Calculated properties

compound  case  method  remark  result
dried non-crystalline SiO2 with strained, surface-exposed Si and free OH at an areal density of 1.4 nm⁻²  Br atom (bonded to Si of the surface; accepting an H bond from O) of reacted HfBr4 (split into Br3Hf (on O and Si) and Br (on Si)), adsorbed at an areal density of 0.69/nm²  r²SCAN on r²SCAN+rVV10 geometries  one small patch, and a learned potential made the glass; the surface is metastable, as it has a lower form; other products may be lower  Br Bader charge (ground state) -0.69 e; Bader charge on core-ionised Br, counting the hole's positive charge 0.09 e; Bader electron gain ΔN of the adsorbate in response to core ionization (overestimates the transferred charge) 0.16
clean TiN(100) surface  reaction OctPO3H2 → C8H18O3P* + H* (by O-H scission, with the H going to the surface's N; OctPO3H2 = octylphosphonic acid), supercell area of 1.78 nm²  optB88-vdW//r²SCAN+rVV10  not checked against measurements  reaction energy from the separated reactants to the adsorbed products -2.87 eV
amorphous Si3N4 with surface densities of 4.3 NH2 and 4.3 NH per nm²  Mo(CO)6 adsorbed on a full inhibitor layer of HCOOH (bound by HCOOH + NH2* → CHO2* + NH3; 4.3 per nm²), less one molecule per cell,, lateral cell area 1.16 nm², under 10 Pa of gas  transition-state theory on ωB97M-V//r²SCAN+rVV10  not checked against measurements; one patch of a glass that a learned potential made; the slab has a lower form; with estimated vibrations  log10 θ_mol,eq (fractional, non-reactive) at 250 °C -6.5
FeCl(CO)2 + Cl⁺ + 2e⁻ channel in the electron ionization of gas-phase FeCl2(CO)2  -  PBE0-D3(BJ)//ωB97X-D3(BJ)  not checked against measurements; a ground state's spin is unsure  thermochemical threshold at 0 K 16.25 eV
gaseous SO2H2⁻  doublet, anion of: dihydridodioxosulfur  ωB97X-D3(BJ)  the ion is at best metastable  ZPE 0.567 eV; lowest normal-mode frequency (harmonic) 432 1/cm; maximum harmonic wavenumber ν̃_max 1614 1/cm
COOH on Mo(110) precovered with 1.7 ethylbenzene molecules per nm²  1.75 nm² cell, PhEt: ethylbenzene  r²SCAN+rVV10//rev-vdW-DF2  the same calculation in rev-vdW-DF2 missed its lab check on clean surfaces; the search may have missed a lower arrangement of the layer  ΔE_form with H2O, CH4 and H2 gases as the energy reference 0.52 eV
[NbOCl2(OH)2(H2O)]⁻ in aqueous solution  octahedral, S = 0  ωB97M-V/SMD//B3LYP-D4 with 12 explicit outer waters  -  total intrinsic atomic orbital (IAO) charge on the outer waters -0.07 e
B3-type AlN with cation-site occupancies of 8.33% Ca and 4.17% V  zero external stress, random alloy modelled by one Al42Ca4V2N48 SQS  DFT (PBEsol)  not checked against measurements  lattice parameter a 4.449 Å